At the HSE level, ScZnRhO4 (Imma) (+0.75% biaxial strain in the (100) plane) shows a calculated band-gap energy of 2.6 eV.
According to LAK, rhombohedral InOY2 (No. 166) has a calculated band-gap energy of 0.0 eV.
At the HSE level, CaF2 (Fm-3m) (+2% uniaxial strain along [110], other dimensions held) shows a calculated band-gap energy of 9.3 eV. Measurements on unstrained CaF2 (Fm-3m) find a band gap of 12.0 eV (298 K).
At the HSE level, orthorhombic Cs2NbO6Ta (No. 44) shows a calculated band-gap energy of 5.4 eV.
At the DFT-LDA level, LaCu2BiO2Se2 (P4mm) (remark: doubtful: the gap is so narrow that the bands may be crossed or inverted) shows a calculated band-gap energy of 0.1 eV.
At the HSE level, GaN (R3m) (+0.8% biaxial strain in the (0001) plane) shows a calculated band-gap energy of 3.0 eV. Experiment gives unstrained GaN (P63mc) a band gap of 3.39 eV (300 K).
At the HISS level, tetragonal AlNi4PZn (No. 123) shows a calculated band-gap energy of 0.0 eV.
At the HSE12s level, tetragonal Ru2TiY (No. 123) shows a calculated band-gap energy of 0.0 eV.